Computed values

Task: estimate the DFT (LDA) result for orthorhombic GaB₃N₄ (Imm2) (remark: doubtful).
Answer: m_h* (harmonic average over directions) 0.756 m0

Task: estimate the DFT (r2SCAN) result for rhombohedral platinum (R3̄m).
Answer: density of states within about 0.2 eV of the Fermi energy 1.685 states/eV per atom and mean Fermi velocity ⟨v_F⟩ 3.840 10⁵ m/s